{"formula": "tungsten monocarbide", "sg": "No. 187", "case": "free-standing (0001) nanofilm (thickness 0.71 nm), 5 atomic layers, W-terminated on both sides, ordered H adlayer of 6.8 atoms/nm² on the top surface", "xc": "RPBE on rescaled r2SCAN geometries", "remark": "not checked against measurements", "hydrogen adsorption energy ΔE_ads per adatom (referenced to ½ H2, negative if favorable, without zero-point correction) [eV]": -0.61}